transition-state theory on r2SCAN+rVV10 gives one CH4 molecule in a-SiBCN (8 at.% H, Si28B24N54C8H10 supercell) (at one cell's bottleneck, in a ring of 5 Si, 3 B, 2 C and 6 N atoms, centred 1.58 Å from the nearest atom of the undisturbed glass, closest contact H to B 1.81 Å) (remark: not checked against measurements; the glass is a bond-switching model; may hold only below about 10^5 Pa; for the intact gas, which may also react with the glass; uncertain by an order of magnitude or more; a real film may be far more permeable) a log10 of that cell's dilute-gas permeability in mol/(m s Pa) at 25 °C of -45.4. rev-vdW-DF2 predicts that ScI2 on the Al/Sc-terminated (111) surface of Al3Sc (remark: this method missed its lab check) has a ΔE_f (vs. Sc(s), HI(g), H2(g)) of -5.05 eV. RPBE//r2SCAN+rVV10 predicts that the ligand transfer F* + NbCl5 → Cl* + NbFCl4, which hands Cl to a top Hf atom (originally bonded to 5 F and 1 O) on amorphous-phase HfO2, θ(F) = 6.7 nm⁻² (1.19 nm² cell) (remark: r2SCAN+rVV10 missed its lab check on barriers; a higher saddle may lie on the way; a lower path may exist; one patch of a glass that a learned potential made; the barrier may be largely the molecule's release from another site; the surface is metastable, as it has a lower form) has an intrinsic activation energy (relative to the adsorbed reactant) of 0.45 eV, an energy of the transition state relative to the isolated reactants of 1.17 eV and a reverse reaction barrier with the products still adsorbed of 0.31 eV. r2SCAN on r2SCAN+rVV10 geometries predicts that a free-standing (100)-cut membrane of rutile-structured TiO2 (P42/mnm) comprising 6 cationic layers (2×2 cell, with 1 × (O replaced by 2 F) on each face per 54 Å² cell) (remark: not checked against measurements; these methods wrongly put other TiO2 phases below rutile) has an energy relative to the bulk rutile (P42/mnm) phase and free HF and H2O at 0 K of 124.3 meV per cation. DFT-PBEsol gives the polar Pca2₁ phase of HfO2 with 3.12 cat.% Mg and compensating vacancies on 1.56% of O sites ((111) film at -3% biaxial strain, one quasi-random Hf31MgO63 cell, uniform polarization reversal through the tetragonal structure) (remark: the same calculation in r2SCAN+rVV10 missed its lab check; real films switch at far lower fields) an intrinsic switching field from the maximum slope of the energy path, forward of 10.6 MV/cm and a theoretical intrinsic coercivity from the steepest slope of the polarization-reversal path, backward of 7.3 MV/cm. r2SCAN+rVV10 predicts that Ti-doped polar orthorhombic ZrO2 (Pca2₁) with Ti on 6.25% of cation sites ((001) film at -2% biaxial strain, one quasi-random Zr30Ti2O64 cell, uniform polarization reversal with the polar and spacer layers swapping roles) (remark: not checked against measurements) has a switching barrier E_b of 46.7 meV per formula unit, an energy of the switched state referenced to the as-built state, dopants staying on the same sites of 0.0 meV per formula unit and a spontaneous polarization P_s (half the switched charge along c) of 61.3 μC/cm2. DD-r2SCAN predicts that the Zr_La defect in A-La2O3 (net spin 1 μB at charge 0 and 0 μB at charge -1) (remark: the host also self-traps holes; such values missed their lab check) has an emission linewidth at 0 K for hole capture by the -1 charge state of 0.44 eV. RPBE//rev-vdW-DF2 gives H atom transfer from adsorbed CH3C(CH2)N to the Si-terminated Mo3Si(110) surface, leaving CH3C(CH)N* (remark: not checked against measurements) a reaction energy at infinite separation of the adsorbed species of 0.23 eV. rev-vdW-DF2 predicts that an adlayer of OH on W(110) (1.14 nm² cell) has a Φ at 0.9 adsorbates per nm² of 4.60 eV, a mean atoms-in-molecules (Bader) net charge per adsorbate at 0.9 per square nanometre of -0.64 e, a Φ at 3.5 adsorbates per nm² of 4.18 eV, a mean atoms-in-molecules (Bader) net charge per adsorbate at 3.5 per square nanometre of -0.61 e, a Φ at 5.3 adsorbates per nm² of 4.23 eV and a mean atoms-in-molecules (Bader) net charge per adsorbate at 5.3 per square nanometre of -0.61 e. optB88-vdW//rev-vdW-DF2 gives H atom transfer from adsorbed CH2C(CH2)NH2 to the Si-terminated NiSi2(111) surface, leaving CH2C(CH2)NH* (remark: not checked against measurements) a reaction energy at infinite separation of the adsorbed species of -0.33 eV. DFT-HSE06 gives O_F–H_i in fluorite CaF2 (in its lowest form at each charge) (remark: not checked against measurements) a lowest principal elastic dipole moment at charge 0 (positive sign: defect expands the lattice) of 0.6 eV, an intermediate principal elastic dipole component, charge 0 (sign convention: positive = expansive) of 3.0 eV and a P_1 in the 0 charge state (elastic dipole principal values ordered P_1 ≥ P_2 ≥ P_3, positive for dilatation of the crystal) of 3.0 eV. PBE0-D3(BJ)//ωB97X-D3(BJ) gives the gas-phase atomization of TiH to Ti + H (remark: not checked against measurements; a ground state's spin is unsure) a 0 K bond dissociation energy of 2.56 eV.